Computed values

orthorhombic Hf₂ZrRu₃Fe₃Si₃ (Imm2, no. 44) / TM / energy of mixing from ZrRuFeSi and HfRuFeSi in the F-43m structure 0.015 meV/atom